DFT results

HSE06 predicts that the (100) surface of MgPtIn (I4mm) (12.1 Å film) (remark: doubtful: it includes the strain energy of another functional's geometry) has a surface energy of 1.22 J/m².
r2SCAN predicts that monoclinic Au6La5Ca (C2/m) has a lattice constant a of 9.192 Å, a lattice constant b of 15.89 Å and a lattice constant c of 5.317 Å.
r2SCAN gives tetragonal Sn2ZrSc3 (P-4m2) a lattice constant a of 4.262 Å and a lattice constant c of 7.844 Å.
PBEsol predicts that hexagonal Hg2NCl (P63/mmc) has a formation energy of 0.09 eV per atom.